Computed values

Compound; System; Theory; Shortest O–Hf bond length [Å]; Distance from O to its farthest bonded Hf neighbor [Å]; O(surface)-Hf(adsorbate) bond distance [Å]
clean m-HfO2(-111); "surface O atom (bonded to 2 Hf, and to Hf of the adsorbate; 0.1 Å above the adsorbate-free surface's top heavy atom) beside intact adsorbed Hf(NEtMe)4, at a coverage of 0.76/nm²"; r2SCAN+rVV10; 2.06; 2.16; 2.15